Simulation summary

Crystal & Space group & Method & Remark & Magnetic moment [μB/atom] \\
\hline
Cs2Nb3O5Cl7 & C2/c & r²SCAN+rVV10 & - & 0.00 \\
Ca1 Co4 Cu3 O12 & Im-3, no. 204 & r²SCAN+U & - & 0.02 \\
Cu1 F6 Na2 & P42/mnm, no. 136 & r²SCAN & - & 0.00 \\
chalcopyrite zinc silicon arsenide & - & r²SCANh & - & 0.00 \\
K1 Nb1 O6 Pb1 Tc1 & Ima2, no. 46 & r²SCAN+rVV10 & the magnetic order is undecided & 0.00 \\
In2 Li2 S5 Zn1 & P-1, no. 2 & r²SCAN+rVV10 & - & 0.00 \\
Ca3 Cl3 P1 & Pm-3m, no. 221 & r²SCAN+rVV10 & - & 0.00 \\
TlLa2CuO6 & R-3 & r²SCAN & - & 0.00 \\